DFT results

Crystal  Symmetry  Functional  Energy separation between the two highest valence bands [eV]
Sr2Sb2O2Te3  C2/m  r2SCAN+rVV10  1.39
Sr6AsN2I3  C2/m  r2SCAN+rVV10  0.00
Na2MgGeO4  Pc  r²SCAN  0.00
LiCuSe  Pnma  r²SCAN  0.08
ordered CsI0.8Cl0.2  Immm  r2SCAN+rVV10  0.00
SrAgTeI  R-3m  r2SCAN+rVV10  0.00
K5NbO4Cl2  Amm2  r²SCAN  0.00
YInSn2Br8  P2/m  r2SCAN+rVV10  0.85